DFT results

crystal  symmetry  method  result
BiZrSbO6  P-31c  r2SCAN  electric field gradient (EFG) Vzz at oxygen nuclei 7.71 ×10²¹ V/m²; EFG asymmetry parameter η at the O site 0.56; magnitude of the O quadrupole coupling constant 4.77 MHz; highest O NQR frequency 1.36 MHz
Ca2ZnSi3  Fmmm  r2SCAN  interband ε2 at 0.5 eV 14; interband ε2 at 0.75 eV 16; interband ε2 at 1 eV 18; interband ε2 at 1.25 eV 16; interband ε2 at 1.5 eV 10; interband ε2 at 2 eV 5.4
Nd2O2(O2)  C2/m  r2SCAN  electron effective mass along b 0.71 m_0; effective mass mn* for electrons 13° away from the a axis 0.72 m_0; electron effective mass at 13° from the normal to the ab plane 2.1 m_0
Rh3Ir2Pt  P4/mmm  r2SCAN  cell volume per atom 14.1 Å^3/atom
KCd4P3  R-3m  r2SCAN  K 3p electron count per atom (filled states) 6.0; centroid of the occupied K 3p PDOS (E_VBM = 0) -14.40 eV; Cd 4d electron count per atom (filled states) 10; centroid of the occupied Cd 4d PDOS (E_VBM = 0) -8.88 eV; P 3p electron count per atom (filled states) 4.7; centroid of the occupied P 3p PDOS (E_VBM = 0) -2.38 eV
RaV2(P2O7)2  P-1  r²SCAN+U  formation energy from the elements -2.70 eV per atom
CaGa2I6  R3  HSE06  computed direct gap Eg^dir 3.44 eV; computed fundamental gap including spin–orbit effects 3.22 eV; computed Eg^dir (with SOC) 3.32 eV
Ba3Ag5  Cmcm  r2SCAN  worst-axis ρ0λ 38.6 ×10⁻¹⁶ Ω m²
CaPdIn  Pnma  r2SCAN  elastic stiffness constant C11 89.0 GPa; elastic stiffness constant C12 51.3 GPa; elastic stiffness constant C13 47.7 GPa; elastic stiffness constant C22 88.3 GPa; elastic stiffness constant C23 68.1 GPa; elastic stiffness constant C33 106 GPa
La6AsTe3S2  C2/m  r²SCAN+rVV10  ⟨q_Bader⟩(La) 1.53 e; ⟨q_Bader⟩(As) -1.89 e; ⟨q_Bader⟩(Te) -1.36 e; ⟨q_Bader⟩(S) -1.61 e
LaMnInSe3  Pnma  r²SCAN+rVV10  centroid of the occupied In 5s PDOS (E_VBM = 0) -3.12 eV; In 5p electron count per atom (filled states) 1.1; Se 4p electron count per atom (filled states) 4.7; centroid of the occupied Se 4p PDOS (E_VBM = 0) -2.66 eV
CsInHfF6  P312  r2SCAN  formation energy from the elements -3.34 eV per atom
Li2Ni(PO4)2  Cm  r²SCAN+U  net magnetic moment μ 0.31 μB per atom
ZrRh4Al3  R-3m  r2SCAN  plasma energy 3.75 eV; root-mean-square Fermi velocity 4.30 ×10⁵ m/s; ρλ 16.8 ×10⁻¹⁶ Ω m²; minimum plasma frequency 3.18 eV; maximum plasma frequency 4.01 eV; ρ × λ (best axis) 14.5 ×10⁻¹⁶ Ω m²
Y2Mg2Cu3  C2/m  r2SCAN  reflectance at a wavelength of 450 nm 52 %; reflectance at a wavelength of 550 nm 55 %; reflectance at a wavelength of 633 nm 59 %; reflectance at a wavelength of 650 nm 60 %
Zr3SiC  Cmcm  r2SCAN  ⟨q_Bader⟩(Zr) 1.39 e; ⟨q_Bader⟩(Si) -1.94 e; ⟨q_Bader⟩(C) -2.21 e